Calculated properties

Within DFT-LDA, HfO2 in the tetragonal P42/nmc phase with 6.25% calcium and 12.5% niobium substitution on the cation sublattice (zero pressure, one Hf26Nb4Ca2O64 SQS) (remark: not checked against measurements; the tetragonal cell is distorted, and is tetragonal only on average; the cell is held, and may deform if free) is found to have an average high-frequency dielectric constant ε_∞ of 5.37.

the reaction Al(CH3)3* → Al(CH3)2* + CH3* on Al/Co-terminated CoAl(110) precovered with 6.6 CO per nm² (0.91 nm² cell) was studied in optB88-vdW//rev-vdW-DF2 (remark: this method puts whole depositions too far uphill; an adsorbed state may be short-lived), where its ΔE of reaction with adsorbates at infinite separation equals -0.92 eV.

Within r2SCAN+rVV10, Sr-substituted polar orthorhombic Hf0.5Zr0.5O2 with Sr on 6.25% of cation sites and 3.12% of the O sites vacant to compensate it ((001) film biaxially strained by 0%, one Hf15Zr15Sr2O62 SQS, P reversal in 32 f.u., lowest path found, path unconstrained) is found to have a volume per cation site (TS) of 33.86 Å3 and a calculated VBM–CBM gap (at the transition state) of 4.2 eV.

Within r2SCAN+rVV10, intralayer Cu interstitial in free-standing monolayer 1T-PtSe2 (remark: the same atoms are lower as another defect; not checked against measurements) is found to have a binding energy of the free neutral atom to the sheet (positive if bound) of 1.89 eV.

Si on Ga's site next to interstitial N in wurtzite GaN (P63mc) (charge +1, spin 1/2, about Cs symmetry, nucleus: Si with 4 N at 1.69 to 1.78 Å, part of the defect, 2.61 Å from the atom with the most spin) was studied in HSE (remark: the isotropic part lacks core polarization), where its smallest-magnitude principal value of the ²⁹Si hyperfine tensor equals -94.2 MHz, its ²⁹Si principal hyperfine coupling constant (intermediate in magnitude) equals -94.4 MHz and its silicon-29 hyperfine interaction along the principal axis of strongest coupling equals -120 MHz.

cyclo[C(CH3)(NCH3)N(CH3)SiH] adsorbed on Ni/Si-terminated NiSi(010) (axes b < a < c) was studied in r2SCAN+rVV10//rev-vdW-DF2 (remark: the same calculation in rev-vdW-DF2 missed its lab check; some starts fell apart, so it may be short-lived), where its formation energy referenced to gas-phase CH4, NH3, SiH4 and H2 equals 2.83 eV.

The reaction O-AlMeCl* + O3 → O-AlCl(OOOMe)* (oxidant's insertion; following O-H* + AlMe2Cl → O-AlMeCl* + CH4; the grafted Al is bonded to one O and two OH of the surface) on hydroxylated (0001) surface of α-Al2O3 with a bridging OH density of 15.3 nm⁻² (1.37 nm² surface cell) was studied in r2SCAN+rVV10 (remark: the saddle covers only a later part of the step), where its transition-state interatomic distance of the Al–O bond made in the reaction equals 1.92 angstrom, its transition-state interatomic distance of the C–O bond made in the reaction equals 2.43 angstrom, its d(Al–C) at the TS (bond cleaved) equals 3.76 angstrom and its lower bound on the size of the imaginary frequency along the reaction coordinate at the TS equals 119 cm^-1.

Within HSE06-D3(BJ)//r2SCAN+rVV10, the etch step *Ga + *SbH2 + HBr(g) → *Ga-Br + SbH3(g) (HBr turning SbH2 into SbH3; once the site has reacted with 2 HBr) on clean GaSb(110) surface (1.58 nm² surface cell) (remark: its k-points omit Γ, so the gap may be too wide; the saddle covers only a later part of the step) is found to have a calculated thin-slab band gap including surface states at the transition state of 1.62 eV.

an adatom of Si on free-standing monolayer 1T-HfS2 was studied in rev-vdW-DF2 (remark: depends on the cell's size; a carrier spreads over the cell; not checked against measurements), where its binding energy of the free neutral atom to the sheet (positive if bound) equals 2.73 eV.

Within r²SCAN, Si on Ga's site next to Si on Ga's site in zinc-blende GaP (F-43m) (in its lowest form at each charge) (remark: not checked against measurements) is found to have a (+1/0) defect level above the top of the valence band of 1.76 eV, a pressure coefficient of ε(+1/0) − E_V of 2 meV/GPa and a pressure coefficient of E_C − ε(+1/0) of -21 meV/GPa.

The recoil ejection of AlCl from the surface of initially clean Al(110) surface with Cl at a coverage of 13.3 × 10¹⁴ cm⁻² (kick along the outward normal to the group fragment of 1 Al and 1 Cl as a whole with ligands that it shared with its neighbours, which has 6 Al-Al and 1 Cl-Al bonds to the surface and whose Al lies 5.69 Å below the highest atom, 0.90 nm² cell at 0 K, one trajectory after a recoil of 6.039 eV, the departing fragment being the kicked atoms with any ligands that hung on them, less any that have broken away) was studied in r2SCAN molecular dynamics (remark: may be off, as the trajectory didn't conserve energy well), where its normal kinetic energy of the departing fragment at 1067.74 fs equals 0.35 eV, its normal kinetic energy of the departing fragment at 1098.91 fs equals 0.28 eV and its normal kinetic energy of the departing fragment at 1145.66 fs equals 0.05 eV.

oxygen vacancy with incorporated sulfur near the interface between amorphous SiO2 and the amorphous InGaZnO4 beneath it (1.3 Å from interface 1 on the amorphous InGaZnO4 side) was studied in r²SCAN (remark: one site in one model; one charge is only metastable; the glass itself may hold the carrier; the passivant doesn't stay bonded at the defect; includes a wider rearrangement of the stack; an unsure charge correction; its depth differs with its charge; the same calculation in HSE06 missed its lab check), where its (+6/+5) charge transition level above the VBM of amorphous InGaZnO4 equals 2.22 eV.

gaseous Ru(OH)2 (name: dihydroxoruthenium) was studied in G0W0@ωB97X-D3(BJ)//ωB97X-D3(BJ) (remark: not checked against measurements), where its ionisation energy of occupied level 7, counted from the highest, degenerate levels grouped equals 11.4 eV, its ionisation energy of occupied level 8, counted from the highest, degenerate levels grouped equals 11.6 eV, its ionisation energy of occupied level 9, counted from the highest, degenerate levels grouped equals 11.9 eV, its ionisation energy of occupied level 10, counted from the highest, degenerate levels grouped equals 12.1 eV, its ionisation energy of occupied level 11, counted from the highest, degenerate levels grouped equals 12.5 eV and its ionisation energy of occupied level 12, counted from the highest, degenerate levels grouped equals 13.1 eV.

Within r²SCAN, a single oxygen vacancy near the interface between (100)-oriented orthorhombic HfO2 and the amorphous Al2O3 beneath it (site 0.1 Å inside orthorhombic HfO2, counted from interface 2, coordinated to 1 Al and 2 Hf) (remark: one site in one model; the same calculation in HSE06 missed its lab check) is found to have a defect effective U parameter centered on charge state +1 of -0.63 eV and a defect effective U parameter centered on charge state 0 of 1.54 eV.

Within HSE, V_O–2H complex near the interface of a-ZrO2 on a-SiO2 (0.3 Å from interface 1 on the amorphous ZrO2 side) (remark: one site in one model; a metastable level; the passivant doesn't stay bonded at the defect; the defect moves or rebonds away from this site; a nearby site is lower; a lower state of another sort isn't counted; an unsure charge correction; this method missed its lab check) is found to have a (+4/+3) charge transition level above the VBM of amorphous ZrO2 of 3.79 eV.

Within LAK on r2SCAN geometries, a Ga atom (bonded to 6 O; 3.53 Å from the defect) at an O vacancy (charge 0; the missing O was bonded to 3 Ga and 1 Zn; nearest metals Ga at 1.6 Å, Ga at 1.8 Å, Ga at 2.1 Å, Zn at 2.7 Å and Ga at 3.5 Å) in amorphous gallium-zinc oxide (5:1 Ga:Zn) (remark: such values missed their lab check; a learned potential made the glass) is found to have a ⁷¹Ga quadrupolar coupling constant C_Q of 13.9 MHz.

the antipolar Pbca phase of HfO2 with Al and Nb substituted on 6.25% and 6.25% of the cation sites, respectively (epitaxially strained to the (001) plane of the polar phase at -2% biaxial strain, in its own lowest-energy orientation, single Hf28Al2Nb2O64 SQS) was studied in GGA-PBEsol (remark: not checked against measurements), where its pseudocubic short-axis length equals 4.881 angstrom, its middle pseudocubic lattice parameter equals 5.126 angstrom and its max(a_pc, b_pc, c_pc) equals 5.189 angstrom.

the clean TiO2-terminated tetragonal SrTiO3(001) surface after substitution of 5.0 O nm⁻² by 2 Br each (1.21 nm² surface cell) was studied in r2SCAN+rVV10 (remark: a rebuilt layer, which a real surface needn't reach; from a provisional projection), where its average Sr-O back-bond ICOHP before surface modification (bonds that stay intact, surface Sr that receives 1 added Br) equals -0.58 eV and its post-modification mean ICOHP of surviving back bonds to O at surface Sr bonded to 1 added Br equals -0.50 eV.

Within rev-vdW-DF2, adsorbed W(CH3) on tetragonal WSi2(112) (Si termination, Si precoverage 14.5 nm⁻²) (surface cell area 1.24 nm²) (remark: this method missed its lab check on clean surfaces; the surface itself rearranges; the search may have missed a lower arrangement of the layer) is found to have a formation energy with W(s), CH4(g) and H2(g) as reference states of 1.06 eV and a change in adsorption energy relative to the clean surface (positive = weaker binding) of 0.07 eV.

Within r²SCAN, an O atom (bonded to 2 In and 2 Zn; 3.04 Å from the defect) at interstitial H (charge -1; as H on metal; nearest metals In at 1.8 Å, Zn at 1.8 Å, Zn at 2.8 Å, Zn at 2.9 Å and Zn at 3.0 Å) in amorphous indium-zinc oxide (1:5 In:Zn) (remark: not checked against measurements; a learned potential made the glass; usually not the lowest form at this charge; without the cell's charged background, about 0.2 eV higher per unit of positive charge; with the core hole its sign may differ) is found to have an initial-state O 1s core-level binding energy shift relative to the O average in the defect-free film of -0.02 eV and an O 1s binding energy shift in the initial-state approximation, relative to the same atom without the defect of -0.23 eV.

Within r2SCAN on r2SCAN+rVV10 geometries, a Si atom (bonded to N and H, and to 3 W of the surface) of intact adsorbed SiH3(NiPr2) on clean W(110) surface (0.88 nm⁻² coverage) (remark: partly dissociated, with a bond stretched by over 18%; at best metastable, as a reacted form is lower) is found to have a ground-state Bader charge of Si of 1.71 e, a Bader charge of Si with the core hole (hole charge included) of 0.82 e and a Bader electron gain ΔN of the adsorbate in response to core ionization (overestimates the transferred charge) of 1.45.

Within binary-encounter-Bethe (BEB) theory on G0W0 levels//ωB97X-D3(BJ), gaseous Se(SiMe3)Cl (name: chloro(trimethylsilyl)selenium) (remark: this method missed its lab check) is found to have a σ_max (total electron-impact ionization) of 21.1 Å².

Within r2SCAN on HSE06 geometries, a F substitutional on O paired with an Ag substitutional on Zn (F_O–Ag_Zn) in zincite (zinc monoxide) (charge +1, spin 1/2, about Cs symmetry, nucleus: O with 3 Zn at 1.98 to 1.99 Å and 1 Ag at 2.14 Å, 2.14 Å from the atom with the most spin) is found to have an oxygen-17 quadrupole coupling constant (QCC) of -3.66 MHz and a Voronoi spin population of the atom of 0.214 electrons.

Within HSE06-D3(BJ)//r2SCAN+rVV10, the reaction Zn(OH)2* → Zn vacancy + Zn(OH)2(g) at a top Zn atom (originally bonded to 4 Cl) on δ-ZnCl2(100) (1.82 nm² cell) (remark: not checked against measurements; a state may be metastable) is found to have a desorption energy of the etching product of 3.63 eV.

Within r2SCAN ΔSCF on r2SCAN+rVV10 geometries, a Si atom (in Cl2HSi; bonded to H and 2 Cl, and to O of the surface) of reacted SiHCl3 (split into Cl2HSi (on La and O) and Cl (on La)) on clean hexagonal La2O3(0001) (0.83 nm⁻² coverage) (remark: not checked against measurements; other products may be lower) is found to have a Si 2p3/2 initial-state CLS relative to the Si bonded to H and 3 Cl in the free SiHCl3 molecule of -1.18 eV.

Within rev-vdW-DF2, SiH4* → SiH3* + H* on Nb-precovered, Si-terminated NbSi2(10-12) (16.9 Nb/nm²) (surface cell area 1.53 nm²) (remark: this method missed its lab check on clean surfaces' barriers; the surface itself rearranges; counts from the reactant's rearranged layer; the layer is metastable) is found to have a saddle-point energy with respect to the gaseous reactant of -2.31 eV.

the bimolecular oxidative-addition reaction between RhCl(CO)(g) and PH3(g) producing RhH(PH2)Cl(CO)(g) was studied in transition-state theory with Eckart tunneling on CCSD(T)//ωB97X-D3(BJ) (remark: the same calculation in ωB97M-V missed its lab check on rates; in ωB97M-V at 300 °C it's limited by collisions, so only an upper bound; needs a change of spin, so may be far slower; another path, which needs no crossing of spins, may set the rate; overstated, as the saddle lies below the reactants; may be far slower at low pressure; its basis overbinds saddles with such heavy atoms, so the barrier is probably too low), where its log10 k (k in cm³ molecule⁻¹ s⁻¹, 100 °C, singlet path, high-pressure limit) equals -9.4, its log10 k (k in cm³ molecule⁻¹ s⁻¹, 200 °C, singlet path, high-pressure limit) equals -9.3, its log10 k (k in cm³ molecule⁻¹ s⁻¹, 300 °C, singlet path, high-pressure limit) equals -9.3 and its log10 k (k in cm³ molecule⁻¹ s⁻¹, 400 °C, singlet path, high-pressure limit) equals -9.3.

Within r2SCAN+rVV10, the band of the bend of OH bonded to Hf and Si (mixed with the bend of OH bonded to Si; one mode per cell) at the reacting site after the step Hf-O-H* + AlMe3 → Hf-O-AlMe2* + CH4 (earlier: HfCl4 binds at O-H and loses Cl as HCl, then H2O replaces the grafted group's Cl with OH, releasing HCl (three times)) on α-cristobalite SiO2(101) surface with 4.9 single silanol groups per nm² (cell area 1.6 nm²) (remark: such values missed their lab check in r2SCAN+rVV10; the product may have lower forms) is found to have a harmonic wavenumber of 1082 cm^-1.

the reaction Ir(MeCp)(chd)* → Ir(MeCp)* + chd* on Ir(111) precovered with 5.6 CO per nm² (1.61 nm² cell, chd: 1,3-cyclohexadiene) was studied in rev-vdW-DF2 (remark: this method missed its lab check on clean surfaces' barriers; any barrier to entering the layer is left out; DFT didn't follow the whole path), where its saddle-point energy with respect to the gaseous reactant equals -0.20 eV.

Within rev-vdW-DF2, the band of the Ti-N stretch of N bonded to Mo and five Ti (one mode per cell) at the reacting site after the step MoO2Cl2 → MoO2Cl* + Cl* on bare TiN(100) (cell area 1.2 nm²) (remark: not checked against measurements; the product may have lower forms) is found to have an absolute IR intensity A per cell (E-field perpendicular to the surface) of 1.8 km/mol.

Within PBEsol on r2SCAN+rVV10 geometries, a Pca2_1 HfO2 (100) slab in vacuum (6 cation layers) (polar axis [001], bare (1×2) slab, 1 Be on Hf sites and 1 oxygen vacancy per 51 Å², dopants in the topmost cation layer) (remark: the same calculation in r2SCAN+rVV10 missed its lab check; the doped film is only metastable; the doped film is only metastable with the dopants in the middle; includes a rearrangement of a face with the dopants in the middle) is found to have an E_seg(Be) vs. slab center, negative means segregation is favored of -1.760 eV per Be.

Within HSE06 on r2SCAN geometries, a Ga atom (neighbours O at 1.88, 1.90, 1.97 and 2.01 Å; H at 1.65 Å; nearest metal Ga at 2.94 Å; 1.65 Å from the defect) at an O vacancy holding one H (charge +1; as H on metal; the missing O was bonded to 2 Ga and 1 Zn; nearest metals Zn at 1.7 Å, Ga at 1.8 Å, Ga at 3.1 Å, Ga at 3.3 Å and Ga at 3.3 Å) in amorphous gallium-zinc oxide (2:1 Ga:Zn) (remark: such values missed their lab check; a learned potential made the glass) is found to have a ⁷¹Ga quadrupolar coupling constant C_Q of -10.7 MHz and a η (EFG) of 0.60.